RuF₅(a) → RuF₄(a) + F(a) on the Ru(0001) surface with a preadsorbed zinc density of 15.7 atoms/nm² (slab cell with a surface area of 1.02 nm²) was studied in harmonic transition-state theory on optB88-vdW//rev-vdW-DF2 (remark: the same calculation in rev-vdW-DF2 missed its lab check on clean surfaces' barriers; may be too fast, as any rise to the separated fragments isn't counted), where its log10 of the probability of reaction per surface impingement from the gas at 300 °C equals 0.0. Within harmonic transition-state theory on rev-vdW-DF2, HI(ads) → H(ads) + I(ads) over Mo(110) at 1.7 nm⁻² C₆H₆ precoverage (slab cell with a surface area of 1.75 nm²) (remark: this method missed its lab check on clean surfaces' barriers; any barrier to entering the layer is left out) is found to have a log10 of the unblocked reaction probability per gas-surface encounter at 300 °C (no blocking by the layer) of 0.0. the reaction CH3CH(CH3)OH* → CH3CH(CH3)O* + H* on Ir(111) precovered with 2.9 PF3 per nm² (1.03 nm² cell) was studied in harmonic transition-state theory on RPBE//rev-vdW-DF2 (remark: any barrier to entering the layer is left out; may be too fast, as any rise to the separated fragments isn't counted), where its log10 of the unblocked reaction probability per gas-surface encounter at 300 °C (no blocking by the layer) equals -12.3. the reaction Rh(EtCp)(chd)* → Rh(EtCp)* + chd* on Rh(211) precovered with 7.9 NH per nm² (1.78 nm² cell, chd: 1,3-cyclohexadiene) was studied in harmonic transition-state theory on optB88-vdW//rev-vdW-DF2 (remark: the same calculation in rev-vdW-DF2 missed its lab check on clean surfaces' barriers; any barrier to entering the layer is left out; may be too fast, as any rise to the separated fragments isn't counted), where its log10 of the unblocked reaction probability per gas-surface encounter at 300 °C (no blocking by the layer) equals -3.7.